## aqueous conversion of [Bi(C6H5N3)(H2O)8]³⁺ (tricapped trigonal prismatic, singlet, ligand bound by 1 ring N, protonated at ring N) to [Bi(C6H5N3)(H2O)7]³⁺ (square antiprismatic, singlet, ligand bound by 1 ring N, protonated at ring N), balanced by liquid water; ligand, in any protonation state: benzotriazole
PBE0-D3(BJ)/SMD//B3LYP-D4 with no outer waters results
remark: not checked against measurements
ΔG⦵ at 25 °C: -8.2 kJ mol⁻¹

## Zr(NMe2)4 adsorbed on hydroxylated anatase TiO2(001), with 4.7 terminal OH per nm², coverage 0.78 per nm², reacted: ZrC8H26N4 (with H2 from the surface, on O)
RPBE-D3//r²SCAN+rVV10 results
remark: not checked against measurements; the real surface's reconstruction is left out; other products may be lower
reactive adsorption energy relative to the gas-phase molecule (negative = exothermic): -3.57 eV

## gas-phase reaction ReCp(CO)2(OH2) → ReCp(CO)(OH2) + CO
a collision-limit estimate on PBE0-D3(BJ) results
remark: not checked against measurements
log₁₀ of the upper-bound high-pressure-limit rate coefficient in s⁻¹ at 200 °C: -12.3
log₁₀ of the upper-bound high-pressure-limit rate coefficient in s⁻¹ at 300 °C: -6.9
log₁₀ of the upper-bound high-pressure-limit rate coefficient in s⁻¹ at 400 °C: -3.2

## elemental silver (Ag) in Fm-3m, ledge along [1-10] on the (110)-oriented surface, non-reconstructed (7 7 -1) vicinal slab, 1 ML step height, 14.2 Å terrace width
RPBE on rescaled PBEsol geometries results
remark: rough, as it depends on the slab's thickness; such dipoles came out smaller than the few measured ones
step dipole moment per repeat unit (positive when it reduces the work function): -0.010 D